Computed values

1. Ba<sub>2</sub>CaSe<sub>3</sub> in #164: r2SCAN meta-GGA direction-averaged hole mass m<sub>h</sub> (harmonic mean) 0.546 m₀
2. CsRbAlGaS<sub>4</sub> in #5: DFT (PBEsol) direction-averaged hole mass m<sub>h</sub> (harmonic mean) 1.808 m₀, arithmetic mean of the Voigt and Reuss shear moduli 8.06 GPa, E<sub>VRH</sub> 20.76 GPa, highest zone-center phonon frequency of the computed cell 468.5 cm-1, alloy formation enthalpy from the C2 parent compounds CsRbAl<sub>2</sub>S<sub>4</sub> and CsRbGa<sub>2</sub>S<sub>4</sub> 0.990 meV per atom, isotropic Poisson ratio (VRH) 0.288
3. Cs3RbAu2Sb2 in Pm: DFT (PBEsol) direction-averaged hole mass m<sub>h</sub> (harmonic mean) 1.158 m₀, arithmetic mean of the Voigt and Reuss shear moduli 5.36 GPa, E<sub>VRH</sub> 14.35 GPa, isotropic Poisson ratio (VRH) 0.339, polycrystalline longitudinal elastic wave velocity v<sub>l</sub> 1.929 km/s
4. CaMg3Te4 in P-43m: r2SCAN meta-GGA (remark: doubtful) direction-averaged hole mass m<sub>h</sub> (harmonic mean) 0.727 m₀
5. KHg<sub>2</sub>AlS<sub>4</sub> in #23: DFT (PBEsol) direction-averaged hole mass m<sub>h</sub> (harmonic mean) 1.386 m₀, arithmetic mean of the Voigt and Reuss shear moduli 12.21 GPa, E<sub>VRH</sub> 31.45 GPa, isotropic Poisson ratio (VRH) 0.288, polycrystalline longitudinal elastic wave velocity v<sub>l</sub> 2.896 km/s, transverse sound velocity v<sub>t</sub> of the polycrystalline aggregate 1.579 km/s
6. Y2ScInN4 in P4/mmm: r2SCAN meta-GGA (remark: doubtful: the gap is so narrow that the bands may be inverted) direction-averaged hole mass m<sub>h</sub> (harmonic mean) 0.567 m₀
7. CaMgS<sub>2</sub> in #63: TM (remark: doubtful) direction-averaged hole mass m<sub>h</sub> (harmonic mean) 0.546 m₀
8. NaYOsH<sub>6</sub> in #216: r2SCAN meta-GGA (remark: doubtful) direction-averaged hole mass m<sub>h</sub> (harmonic mean) 7.225 m₀
9. NaGeCl3 in R3c: DFT-LDA direction-averaged hole mass m<sub>h</sub> (harmonic mean) 1.478 m₀
10. Cd<sub>5</sub>ZnSe<sub>3</sub>STe<sub>2</sub> in #8: DFT (PBEsol) direction-averaged hole mass m<sub>h</sub> (harmonic mean) 0.165 m₀, arithmetic mean of the Voigt and Reuss shear moduli 16.13 GPa, E<sub>VRH</sub> 43.74 GPa, highest zone-center phonon frequency of the computed cell 261.1 cm-1, alloy formation enthalpy from the Cm parent compounds Cd<sub>5</sub>ZnSe<sub>4</sub>Te<sub>2</sub> and Cd<sub>5</sub>ZnS<sub>4</sub>Te<sub>2</sub> 1.214 meV per atom, isotropic Poisson ratio (VRH) 0.355
11. ScCu<sub>2</sub>GaO<sub>4</sub> in #164: r2SCAN meta-GGA (remark: doubtful) direction-averaged hole mass m<sub>h</sub> (harmonic mean) 2.304 m₀
12. In2AlGaP2Sb2 in Cm: r2SCAN meta-GGA direction-averaged hole mass m<sub>h</sub> (harmonic mean) 0.151 m₀, highest zone-center phonon frequency of the computed cell 363.2 cm-1, alloy formation enthalpy from the Cm parent compounds InAlPSb and InGaPSb -6.745 meV per atom